{"formula": "Ta₅VPt₂", "sg": "P4̄m2", "case": "ferromagnetic (110) planes stacked antiferromagnetically", "xc": "PBEsol", "density of states within about 0.4 eV of the Fermi energy [states/eV per atom]": 1.052, "largest local spin magnetic moment μ_spin [μB]": 0.000, "total energy referenced to the ferromagnetically initialised calculation [meV per V atom]": 15.56}
{"formula": "C₉H₅N", "sg": "P1̄", "case": "under 0.5 GPa pressure", "xc": "r2SCAN+rVV10", "direction-averaged hole mass mh (harmonic mean) [m0]": 2.781}